Al3Os2 [#139], antisite mixing between the sublattices, long-range order parameter 0.00, where 1 is ordered and 0 random, begun with parallel moments | LDA on PBEsol geometries (remark: the lattice partly rebuilt itself on relaxing; a cell changed shape, which a film might not allow) | mean absolute local magnetic moment: 0.00 μB | maximum absolute atomic magnetic moment: 0.00 μB
bare NiSi(010), in the setting Pnma, whose b is the shortest axis, C atom (bonded to H, N and C, and to Si of the surface) of intact adsorbed pyridine, coverage 0.89 per nm² | RPBE ΔSCF on r2SCAN+rVV10 geometries (remark: its lab check passed, but had no case like this; the thin slab distorts; the surface is metastable, as it has a lower form) | carbon 1s electron binding energy below the Fermi level after calibration against a single experimental peak: 285.22 eV
amorphous InGaZnO4 cooled from the melt at 270 K/ps, O atom (bonded to 2 Ga and 1 Zn at 1.82 to 2.12 Å), defect-free, quenched sample 7 | r²SCAN (remark: such values missed their lab check; a learned potential made the glass) | ¹⁷O quadrupolar coupling constant C_Q: 5.16 MHz | EFG asymmetry parameter η: 0.76
layered hexagonal (held flat) ZnO with Mg on 16.7% of the cation sites, clamped to the wurtzite phase's (0001) plane at -1% biaxial strain, one quasi-random Zn40Mg8O48 cell | r²SCAN (remark: the same calculation in HSE06 missed its lab check) | calculated energy band gap (counting any defect levels): 1.89 eV
non-crystalline In–Ga–Zn oxide with [In]:[Ga]:[Zn] = 1:3:6, O atom (bonded to 1 Ga and 2 Zn at 1.88 to 1.96 Å), defect-free, quenched sample 3 | r2SCAN with semicore states (remark: such values missed their lab check; a learned potential made the glass) | ¹⁷O quadrupolar coupling constant C_Q: 2.29 MHz
bare W(110), ordered monolayer of the thiol C4H10S (R-SH → RS* + ½ H2, R = butyl), 3.54 molecules per nm², 1 per cell | rev-vdW-DF2 (remark: this kind of calculation missed its lab check; such tilts were far too large) | tail tilt angle θ from the surface normal: 60 °
free pair of neutral silver and lutetium atoms, lowest electronic state found, relative to the separate atoms | scalar-relativistic ωB97M-V (remark: not checked against measurements) | interaction energy at a separation of 1.5 Å: 24.92 eV | interaction energy at a separation of 1.6 Å: 15.99 eV | interaction energy at a separation of 1.8 Å: 6.203 eV | interaction energy at a separation of 2 Å: 1.789 eV | interaction energy at a separation of 2.2 Å: -0.324 eV | interaction energy at a separation of 2.4 Å: -1.344 eV
amorphous Al2O3 surface bearing 7.2 OH groups per nm², reaction C6H5S* + H2 → PhSH + H* at a full inhibitor layer of benzenethiol (bound by PhSH + OH* → C6H5S* + H2O; 2.7 per nm²), 1.11 nm² cell | rev-vdW-DF2//r2SCAN+rVV10 (remark: r2SCAN+rVV10 missed its lab check on layers' densities and losses; a higher saddle may lie on the way; includes a surface proton's move; one patch of a glass that a learned potential made; other bonds change too; the reference surface relaxed to a lower form; the slab has a lower form) | activation barrier relative to the adsorbed state: 1.36 eV
aqueous Si(NHSiH3)(OSiH3)(OH)-OSiH3 + HF + H3O⁺ reaction (Si–O cleavage, silicon oxynitride cluster model), 3 further explicit waters, etchant at 1 mol/L, its parts already together, associative path | ωB97M-V/SMD//B3LYP-D4 (remark: this method missed its lab check) | ΔG_RC relative to isolated reactants (T = 25 °C): 19.0 kJ/mol | Gibbs free energy difference ΔG at 25 °C of transition state 1 (Si-F formation accompanied by H transfer) with respect to the sum of the isolated reactants: 29.5 kJ/mol | free energy of the adduct intermediate relative to the isolated reactants at 25 °C: -8.7 kJ/mol | relative Gibbs energy of TS2 (Si-O cleavage and H transfer, 25 °C, separated reactants = 0): 30.7 kJ/mol | ΔG of the product complex vs. separated reactants (25 °C): 12.8 kJ/mol
gaseous Rh(NH3)⁺, triplet, cation of: amminerhodium | ωB97X-D3(BJ) | d(Rh–N): 2.158 Å
hexagonal indium(III) nitride, P_N center, with chemical potentials relative to the elements of -1.29 eV for P and -0.2 eV for N | r2SCAN with HSE06 band edges (remark: an unsure finite-size correction; not converged with the cell's size; not checked against measurements) | formation energy at the VBM for charge state +3: 2.15 eV
amorphous oxide of In and Ga in the atomic ratio 1:2, O atom (bonded to 3 Ga; 2.78 Å from the defect) at interstitial H (charge -1; as a hydroxyl; nearest metals Ga at 2.3 Å, Ga at 2.6 Å, Ga at 2.7 Å, In at 2.8 Å and Ga at 3.1 Å) | r²SCAN (remark: not checked against measurements; a learned potential made the glass; metals trap two of the electrons, and in HSE06 such forms are almost never as stable as charge +1; includes a lasting rearrangement of the glass; without the cell's charged background, about 0.2 eV higher per unit of positive charge; with the core hole its sign may differ) | initial-state O 1s core-level binding energy shift relative to the O average in the defect-free film: 0.58 eV | O 1s BE shift (initial state only, same atom, defective minus pristine): 0.55 eV
HI/HfSi(210) adsorption system (Si-terminated surface, crystal axes chosen so that b < c < a) | rev-vdW-DF2 | ZPE change on adsorption: 0.04 eV | Bader net charge Q_ads: -0.04 e | work-function difference between the surface with and without the adsorbate, one adsorbate per 1.07 nm²: -0.38 eV | largest harmonic frequency of the adsorbed species: 1949 1/cm
H_O (one H on an O site) in amorphous In-Sn-Zn oxide with In:Sn:Zn = 3:1:2, mean over sites | r²SCAN (remark: a learned potential made the glass; not checked against measurements) | H incorporation energy per atom in the vacancy, referenced to H2 gas, charge 0 when empty and +1 when filled, Fermi level at the CBM (negative is favorable): -0.77 eV | H incorporation energy per atom in the vacancy, referenced to H2 gas, charge +2 when empty and +1 when filled, Fermi level at the CBM (negative is favorable): 0.20 eV
monoclinic ZrO2 [P21/c], Ti on Zr's site, charge +1, spin 1/2, about C1 symmetry, nucleus: O with 1 Ti at 2.07 Å and 2 Zr at 2.26 to 2.30 Å, with the most spin | DD-PBE0 on HSE06 geometries (remark: a lower, rearranged state exists) | isotropic hyperfine interaction with the oxygen-17 nucleus: -43.8 MHz | ¹⁷O dipolar hyperfine coupling T (A∥ = a_iso + 2T): -121 MHz | electric quadrupole interaction constant eQV_zz/h of O-17: -13.7 MHz | atomic spin population (Voronoi partitioning): 0.820 electrons
β-Si3N4(0001) with 6.0 NH2/nm² and 6.0 NH/nm², band of the antisymmetric C-H stretch of CH3 bonded to N (the 2nd highest in wavenumber of 3 such; one mode per cell) at the reacting site after the step N-H* + HfCp(NMe2)3 → N-Hf(C5H5)(NMe2)2* + HNMe2, 1.5 nm² cell | GGA-PBEsol (remark: not checked against measurements; the product may have lower forms) | integrated IR absorption intensity per cell, polarised along the surface normal: 0.0 km/mol
Mo(CO)(a) → Mo(a) + CO(a) on the (110) face of molybdenum | rev-vdW-DF2 | d_TS(Mo-C), breaking bond: 2.77 Å | magnitude of the imaginary frequency at the transition state in the rigid-slab approximation: 45 1/cm | net adsorbate charge at the transition state from Bader analysis: -0.51 e | zero-point vibrational energy correction to the forward reaction barrier: 0.02 eV
non-crystalline In–Ga–Zn oxide with [In]:[Ga]:[Zn] = 2:1:2, In atom (bonded to 6 O; 3.09 Å from the defect) at interstitial H (charge -1; as H on metal; nearest metals Zn at 1.7 Å, In at 1.8 Å, In at 2.4 Å, In at 3.1 Å and Zn at 3.6 Å) | r²SCAN (remark: such values missed their lab check, which had only other elements; a learned potential made the glass; usually not the lowest form at this charge; the sign means little, as η is near 1) | ¹¹⁵In nuclear quadrupole coupling constant (C_Q): 96 MHz | EFG asymmetry parameter η: 0.98
hydroxylated α-cristobalite SiO2(101) (single silanols, 4.9 OH/nm²), reaction O-H* + GeCl4 → O-GeCl3* + HCl (first ligand exchange), 1.63 nm² cell | HSE06-D3(BJ)//r2SCAN+rVV10 (remark: not checked against measurements) | pre-reaction adsorption energy (negative = energetically favorable): -0.51 eV | energy of the separated products relative to the separated reactants: -0.10 eV | energy of the adsorbed products relative to the separated reactants, prior to desorption: -0.52 eV | desorption energy of the gaseous byproduct: 0.42 eV
cubic gallium(III) phosphide, diffusion of interstitial N, path: the lowest for long-range travel, charge -1 | HSE (remark: not checked against measurements) | migration barrier: 2.07 eV | volume of migration, defined as +∂E_m/∂p: 1.0 Å³ | minimum ∂E_m/∂ε_biax over orientations, (001) plane, tensile strain positive: -27 meV/% | dE_m/dε for in-plane biaxial strain, (001) plane (ε > 0 in tension, max. over orientations): 35 meV/% | minimum strain derivative of the migration barrier over orientations, uniaxial stress along [110] (tensile strain positive): -21 meV/% | upper limit over orientations of the slope of hopping barrier versus tensile strain, uniaxial loading along [110]: 55 meV/%
gas-phase dissociative electron attachment e⁻ + ZnEt(OSiH3) → ZnEt⁻ + SiH3O | CCSD(T)//ωB97X-D3(BJ) (remark: not checked against measurements) | minimum energy thermochemically required for the reaction at 0 K: 4.02 eV
initially unpassivated silver (100) surface with bromine adsorbed to an areal density of 6.0 atoms/nm², 1.33 nm² cell | r2SCAN+rVV10 | mean net atomic charge (Bader) of added Br with 4 Ag neighbors: -0.42 e | d(Br-Ag), mean for added Br bonded to 4 Ag: 2.796 Å
amorphous TiO2 surface bearing 4.1 OH groups per nm², reaction O-H* + Mo(PhEt)2 → O-Mo(PhEt)(PhEt·H)* (Mo(PhEt)2 = bis(ethylbenzene)molybdenum), 1.46 nm² cell, gas at 10 Pa | transition-state theory on HSE06-D3(BJ)//r2SCAN+rVV10 (remark: r2SCAN+rVV10 missed its lab check on sticking probabilities; a lower path may exist; a spin crossing wasn't calculated; a structure isn't fully relaxed; an electron probably moves on adsorption; its electronic state is in doubt; one patch of a glass that a learned potential made; the adsorbed molecule is an ion; the path was followed in a higher electronic state; the product can fall back, so it assumes a further step that takes 1 s) | log10 of the site-normalised net rate (s⁻¹) at 150 °C, parallel reactions not considered: -9.8 | log10 of the site-normalised net rate (s⁻¹) at 250 °C, parallel reactions not considered: -6.9 | log10 of the site-normalised net rate (s⁻¹) at 350 °C, parallel reactions not considered: -6.0 | log10 of the site-normalised net rate (s⁻¹) at 450 °C, parallel reactions not considered: -6.5
WAlB [Cmcm] | LAK (remark: not checked against measurements) | G/A (ballistic) across (001): 0.309 ×10¹⁵ S/m² | G/A (ballistic) across (100): 0.432 ×10¹⁵ S/m² | G/A (ballistic) across (010): 0.192 ×10¹⁵ S/m² | G/A (ballistic) across (110): 0.423 ×10¹⁵ S/m² | G/A (ballistic) across (101): 0.373 ×10¹⁵ S/m² | G/A (ballistic) across (011): 0.304 ×10¹⁵ S/m²